formula & symmetry & theory & remark & result \\
\hline
lithium thiophosphate & P-43m, no. 215 & HSE & - & formation enthalpy -0.99 eV per atom \\
GeH3Cl & Cmc21 & rev-vdW-DF2 & without LO-TO splitting & highest Γ-point phonon frequency 2113 cm-1 \\
ScBrI2 & P21/m, no. 11 & DD-RSH-CAM+SOC & - & calculated energy gap 3.70 eV \\
RbCsMgBr2Cl2 & I4mm, no. 107 & GGA-PBEsol & - & electron band mass 0.37 m_e \\